crystal; symmetry; method; SOC-induced valence-band spin splitting [meV]; valence-band spin-splitting coefficient α [eV Å]; SOC-induced conduction-band spin splitting [meV]; conduction-band spin-splitting coefficient α [eV Å]
ZnBi2Cs2S5; Pnma; r2SCAN with spin–orbit coupling; 0.00; 0.00; 0.00; 0.00